Simulation summary

pristine W(110), surface W atom (bonded to 10 W, and to 2 C and Co of the adsorbate; 0.1 Å below the adsorbate-free surface's top heavy atom) beside intact adsorbed CoCp(CO)2, coverage 0.88 per nm²
functional: PBEsol ΔSCF on r2SCAN+rVV10 geometries
remark: its lab check passed, but had no case like this; at best metastable, as a reacted form is lower
W 4f7/2 core-level binding energy relative to EF (calibrated against one experimental peak): 30.95 eV
W 4f7/2 chemical shift referenced to the substrate's own W 4f7/2 line: -0.45 eV

amorphous InGaO_x (In/Ga = 3/1), O atom (bonded to 3 In and 1 Ga; 3.21 Å from the defect) at interstitial H (charge -1; as H on metal; nearest metals In at 1.8 Å, In at 1.9 Å, In at 3.0 Å, In at 3.1 Å and In at 3.1 Å)
functional: LAK on r2SCAN geometries
remark: such values missed their lab check; a learned potential made the glass; usually not the lowest form at this charge
C_Q(¹⁷O): 1.43 MHz

baddeleyite-type HfO₂, complex of a substitutional nitrogen impurity at the oxygen site and a substitutional indium impurity at the hafnium site, charge -1, spin 1/2, on the O site with 3 Hf at a mean 2.08 Å, about C1 symmetry, nucleus: In with 1 N at 2.11 Å and 5 O at 2.11 to 2.26 Å, part of the defect, 2.11 Å from the atom with the most spin
functional: PBEsol on HSE06 geometries
remark: this charge is never the stable one
¹¹⁵In nuclear quadrupole coupling constant: -173 MHz
local spin population from Voronoi analysis: -0.001 electrons

a Ge dangling bond (backed by two Ge and one O) near the interface of HfO2 on Ge(001), 0.4 Å into the Ge from interface 2, the lower (001) face of Ge against HfO2, total charge 0, reaction: Ge-H + H′2 → Ge-H′ + HH′
functional: r2SCAN meta-GGA
remark: one path at one site in one model; an end point may not be fully relaxed; more than one step, with one saddle converged; not checked against measurements
reverse reaction barrier: 0.63 eV

the intermediate in the aqueous cleavage of the P-O bond of PO(OH)2-OPO(OH)2 (a cluster model of phosphosilicate glass) by H3PO4, 3 further explicit waters, etchant at 1 mol/L, associative path; at this point: adduct
functional: ωB97M-V/SMD//B3LYP-D4
Wiberg bond order between the central P and the leaving O: 0.52
intrinsic atomic orbital partial charge on the central phosphorus atom: 2.24 e
IAO-derived partial atomic charge on the O being displaced: -0.97 e

Mn diffusion along the coincidence interface of Cu(001) with TiN(001), matched at 13:9 surface cells, rotated by 33.7°, TiN strained by 1.5% and 1.5%
functional: r2SCAN meta-GGA
remark: this method missed its lab check; an idealized interface; may depend on the cell's width
Q along [110] (formation + migration): 1.50 eV
Q along [1̄10] (formation + migration): 1.50 eV
minimum activation energy over directions, referenced to bulk diffusion: -0.39 eV
ΔQ + E_seg for the direction of lowest activation energy, with ΔQ = Qgb − Q_bulk: -0.87 eV

gaseous SiCl(NMe2)3, name: chlorotris(dimethylamino)silane
functional: G0W0@ωB97X-D3(BJ)//ωB97X-D3(BJ)
remark: not checked against measurements
negative of the energy of occupied level 14 relative to vacuum, counted from the highest, degenerate levels grouped: 20.3 eV
negative of the energy of occupied level 15 relative to vacuum, counted from the highest, degenerate levels grouped: 21.2 eV
negative of the energy of occupied level 16 relative to vacuum, counted from the highest, degenerate levels grouped: 22.9 eV
negative of the energy of occupied level 17 relative to vacuum, counted from the highest, degenerate levels grouped: 24.4 eV
negative of the energy of occupied level 18 relative to vacuum, counted from the highest, degenerate levels grouped: 27.6 eV
negative of the energy of occupied level 19 relative to vacuum, counted from the highest, degenerate levels grouped: 28.1 eV

a-In₂O₃, O atom (bonded to 3 In; 3.28 Å from the defect) at an O vacancy holding two H (charge +2; as one H on metal and a hydroxyl; the missing O was bonded to 3 In; nearest metals In at 2.2 Å, In at 2.3 Å, In at 2.4 Å, In at 3.2 Å and In at 3.2 Å)
functional: LAK on r2SCAN geometries
remark: such values missed their lab check; a learned potential made the glass
C_Q(¹⁷O): 2.64 MHz

cubic Y₂O₃, substitutional antimony impurity at the yttrium site, charge +1, spin 1/2, on the Y site with 6 O at a mean 2.28 Å, about C3 symmetry, nucleus: Y with 6 O at 2.24 to 2.32 Å, 4.02 Å from the atom with the most spin, mean of 3 alike
functional: HSE06 hybrid DFT
remark: this charge is never the stable one
local spin population from Voronoi analysis: 0.004 electrons
site-projected net spin of s character (PAW sphere): 0.001 electrons
p contribution to the site's PAW-sphere spin magnetisation: 0.002 electrons
Nd↑ − Nd↓ in the atom's PAW sphere: 0.002 electrons

amorphous InGaZnO₄ with a surface OH density of 6.9 nm⁻², band of the O-H stretch of weakly hydrogen-bonded OH bonded to Ga (one mode per cell) at the reacting site before the step O-H* + O-AlMe2* → (O)2AlMe* + CH4 (earlier: AlMe3 monomer binds at O-H and loses Me as CH4), 1.2 nm² cell
functional: DFT (PBEsol)
remark: such values missed their lab check in r2SCAN+rVV10; one small patch, and a learned potential made the glass
harm. freq.: 3602 cm⁻¹

gas-phase DEA pathway of NbCl₅(C₂H₄) with NbCl₅⁻ as the ionic fragment and C₂H₄ as the neutral fragment
functional: r2SCAN-D4//ωB97X-D3(BJ)
remark: not checked against measurements
thermochemical threshold at 0 K: -2.73 eV

amorphous In-Ga-Zn-O (In:Ga:Zn = 2:3:1), H atom (neighbours Ga at 1.62 Å (which has 3 O), Ga at 2.16 Å (5 O); nearest O at 2.55 and 2.60 Å) at an O vacancy holding one H (charge +1; as H on metal; the missing O was bonded to 2 In and 2 Ga; nearest metals Ga at 1.9 Å, Ga at 2.2 Å, In at 2.4 Å, In at 2.4 Å and Zn at 3.5 Å)
functional: LAK on r2SCAN geometries
remark: such values missed their lab check, which had only other elements; a learned potential made the glass
²H quadrupole coupling constant C_Q: 0.072 MHz
EFG tensor asymmetry: 0.03

monoclinic ZrO₂ (P2₁/c, no. 14), carbon interstitial, net spin 1 μB at charge -3 and 0 μB at charge -4, in a metastable form at charge -3
functional: HISS
remark: one charge is never the lowest (negative U); the same atoms are lower as another defect; the host also self-traps holes; such values missed their lab check
free-to-bound emission linewidth at 0 K (hole capture in charge state -4): 0.45 eV

H loss from cyclic C(CHC)CHCHCHCH* to cyclic C(CHC)CCHCHCH* and adsorbed H on Al-terminated Ni₂Al₃(101̄1)
functional: harmonic transition-state theory on r2SCAN+rVV10//rev-vdW-DF2
remark: the same calculation in rev-vdW-DF2 missed its lab check on barriers
log10(k1/s⁻¹), forward step, T = 200 °C: -1.2
log10(k1/s⁻¹), forward step, T = 300 °C: 1.4
log10(k1/s⁻¹), forward step, T = 400 °C: 3.2
log10(k_rev/s⁻¹) at 300 °C, per site at unit coverages: 2.2

antipolar o-ZrO₂ (Pbca) with 12.5% Y cation substitution compensated by 3.12% vacancies on the O sublattice, clamped to the polar phase's (001) plane at 0% biaxial strain, in its own lowest orientation, one quasi-random Zr28Y4O62 cell
functional: r2SCAN+rVV10
remark: not checked against measurements
pseudocubic short-axis length: 5.095 Å
bpc (apc ≤ bpc ≤ cpc): 5.101 Å
long-axis lattice parameter of the pseudocubic cell: 5.283 Å

amorphous In-Ga oxide (In:Ga = 2:1), O atom (neighbours Ga at 1.97 Å (which has 6 O), In at 2.06 Å (5 O), In at 2.22 Å (6 O), Ga at 2.30 Å (5 O); 2.05 Å from the defect) at an O vacancy (charge +2; the missing O was bonded to 2 In and 1 Ga; nearest metals In at 2.2 Å, In at 2.2 Å, Ga at 2.9 Å, In at 3.1 Å and Ga at 3.2 Å)
functional: r2SCAN ΔSCF
remark: not checked against measurements; a learned potential made the glass; without the cell's charged background, about 0.2 eV higher per unit of positive charge
ΔBE(O 1s) relative to the O mean in the defect-free film: -0.03 eV

α-CaF₂, complex of a substitutional yttrium impurity at the calcium site and a substitutional oxygen impurity at the fluorine site, charge +1, Cs symmetry, local vibrational mode: the only one
functional: HSE06 at r2SCAN's lattice
remark: may lie within the host's longitudinal optical band
harm. freq.: 457 cm⁻¹

reaction Ti(N(CH3)2)2Cl2* → Ti(CH3NCH2)(N(CH3)2)Cl2* + H* on Si-terminated C54-TiSi2(111) precovered with 17.6 Ti per nm², 1.36 nm² cell
functional: RPBE//rev-vdW-DF2
apparent activation barrier, referenced to the gas-phase reactant: -1.54 eV
difference in gas-referenced transition-state energy between the covered and clean surfaces (covered − clean): -3.05 eV

MgSiO₃ (amorphous), reaction Si-O + HBr → Si-Br + H-O of one molecule with one Si-O bond, at one 1.64 Å bond picked for a low transition state, with the attacked Si bonded to 4 O, and the leaving O to 2 Si and 1 Mg at angles of 124° and 130° to the bond, at the transition state
functional: r2SCAN+rVV10
remark: a learned potential made the glass; other bonds change too
Si···O separation of the attacked centre and the leaving atom: 1.89 Å
interatomic distance from the attacked Si center to the Br of the reacting molecule: 2.49 Å
distance between the Br of the molecule and the transferred H: 1.95 Å
distance of the transferred hydrogen atom from the leaving oxygen atom: 1.02 Å

2H-WS2 (P63/mmc) with Ge on 2.08% of the S sites (7.7×10²⁰ cm⁻³), bulk layered crystal, periodic array of neutral dopants, at the undoped r2SCAN+rVV10 lattice, site symmetry 3m, no spin-orbit coupling
functional: TASK on r2SCAN+rVV10 geometries
remark: not checked against measurements; another form is close in energy, and other methods may prefer it
net magnetic moment per dopant: 1.99 μ_B
atom-resolved magnetic moment M(Ge): 0.30 μ_B
magnetic moment μNN on the neighbors of Ge: 0.89 μ_B

amorphous GaZnO_x (Ga/Zn = 1/1), Zn atom (bonded to 4 O; 3.48 Å from the defect) at interstitial H (charge +1; as a hydroxyl; nearest metals Ga at 2.4 Å, Zn at 2.7 Å, Ga at 2.8 Å, Zn at 2.8 Å and Ga at 3.4 Å)
functional: r2SCAN meta-GGA
remark: such values missed their lab check; a learned potential made the glass
⁶⁷Zn quadrupolar coupling constant C_Q: -11.4 MHz
EFG tensor asymmetry: 0.34

TiSi (Pnma, no. 62), vacancy-assisted germanium migration, on Si's site, paired with a vacancy of Si, axes b < c < a, rich limits set by the pure elements or spontaneous vacancies, ignoring other compounds
functional: RPBE on r2SCAN geometries
remark: the same calculation in r2SCAN missed its lab check; diffusion in real samples may be far faster
activation energy for diffusion including vacancy formation in the titanium-rich limit: 3.75 eV
activation energy for diffusion including vacancy formation in the silicon-rich limit: 5.23 eV

MoBr₄ adsorbed on the Mo(110) surface precovered with 3.6 × 10^14 C₂H₅/cm², 1.12 nm² cell
functional: optB88-vdW//rev-vdW-DF2
remark: the same calculation in rev-vdW-DF2 missed its lab check on clean surfaces; an adsorbed state may be short-lived
ΔE_ads (negative for stable adsorption): -4.86 eV

amorphous InZnO_x (In/Zn = 1/2), Zn atom (with a share of the trapped electrons; neighbours O at 1.90 and 2.05 Å; nearest metal Zn at 2.39 Å; 1.72 Å from the defect) at an O vacancy (charge 0; the missing O was bonded to 1 In and 3 Zn; nearest metals Zn at 1.7 Å, Zn at 1.8 Å, In at 2.2 Å, Zn at 2.7 Å and In at 3.0 Å)
functional: r2SCAN meta-GGA
remark: a learned potential made the glass; it may ionize in a larger cell; includes a lasting rearrangement of the glass
defect-induced increase in the s-electron population of the atom's sphere: 0.14